## vacancy-compensated La-doped Pca2₁ ZrO2, La on 6.25% of cation sites and vacancies on 1.56% of O sites, (111) layer under equibiaxial strain of 0%, one Zr30La2O63 special quasi-random cell, domain-wall-free switching through Pbcm with oxygen displaced across the cation layers
LDA results
remark: not checked against measurements
switching barrier: 125.9 meV per formula unit
energy of the reversed state relative to the start, with the dopants left in place: 4.3 meV per formula unit
spontaneous polarization (half the charge switched along c): 65.7 μC/cm²

## cation-codoped polar orthorhombic Hf0.5Zr0.5O2 containing Sr (3.12% of cation sites) and Ta (6.25% of cation sites), fully relaxed, one Zr15Hf14Ta2SrO64 SQS, uniform shift-across (SA) switching path through Pbcm, O passing through the cation planes
PBEsol results
remark: not checked against measurements
switching barrier: 140.9 meV per formula unit
energy of the reversed state relative to the start, with the dopants left in place: -0.9 meV per formula unit
spontaneous polarization (half the charge switched along c): 66.8 μC/cm²

## polar orthorhombic (Pca21) ZrO2 with Ce on 12.5% of the cation sites, (111) film with ε_xx = ε_yy = -2% in the film plane, one Zr28Ce4O64 SQS supercell, homogeneous reversal, former spacer layers carrying the polarization afterwards and former polar layers acting as spacers
r2SCAN results
remark: not checked against measurements
switching barrier: 12.6 meV per formula unit
energy of the reversed state relative to the start, with the dopants left in place: 5.3 meV per formula unit
spontaneous polarization (half the charge switched along c): 45.8 μC/cm²

## wurtzite-type GaN with gadolinium substituted on 33.3% of the cation sites, Ga32Gd16N48 SQS (one configuration), (0001) film strained biaxially by +3%, homogeneous +P to -P or reverse switching through the layered hexagonal structure
r2SCAN+rVV10 results
remark: not checked against measurements
switching barrier: 249.3 meV per formula unit
energy of the reversed state relative to the start, with the dopants left in place: -0.4 meV per formula unit

## polar orthorhombic (Pca21) Hf0.5Zr0.5O2 with La on 3.12% of the cation sites and H on 1.56% of the anion sites, stress-free, one quasi-random Zr16Hf15LaO63H cell, lowest unconstrained path found for polarization reversal in 32 formula units
LDA results
remark: not checked against measurements
switching barrier: 56.3 meV per formula unit

## wurtzite Al0.67Sc0.33N with Y on 16.7% of the cation sites, (0001) film at +1% biaxial strain, one quasi-random Al24Sc16Y8N48 cell, uniform polarization reversal through the layered hexagonal structure
r2SCAN+rVV10 results
remark: not checked against measurements
switching barrier: 131.5 meV per formula unit
energy of the reversed state relative to the start, with the dopants left in place: -0.2 meV per formula unit

## cation-codoped polar orthorhombic ZrO2 containing Ge (6.25% of cation sites) and Sn (6.25% of cation sites), fully relaxed, one Zr28Ge2Sn2O64 SQS, uniform shift-across (SA) switching path through Pbcm, O passing through the cation planes
r2SCAN results
remark: not checked against measurements
switching barrier: 163.8 meV per formula unit
energy of the reversed state relative to the start, with the dopants left in place: 0.5 meV per formula unit
spontaneous polarization (half the charge switched along c): 84.9 μC/cm²

## polar orthorhombic (Pca21) Hf0.5Zr0.5O2 with Al on 6.25% of the cation sites, Ti on 3.12% of the cation sites and compensating vacancies on 1.56% of the O sites, stress-free, one quasi-random Zr15Hf14Al2TiO63 cell, uniform polarization reversal with oxygen crossing the cation planes, through Pbcm
LDA results
remark: not checked against measurements
switching barrier: 132.6 meV per formula unit
energy of the reversed state relative to the start, with the dopants left in place: 10.0 meV per formula unit
spontaneous polarization (half the charge switched along c): 73.2 μC/cm²